Computed values

| Formula | Symmetry | Functional | Average electron effective mass [m_0] |
|---|---|---|---|
| C₄H₁₄Br₄N₂Sn | P2₁/c, no. 14 | r2SCAN+rVV10 | 2.00 |
| Tl₂PtS₂ | Pbam, no. 55 | r²SCAN | 0.43 |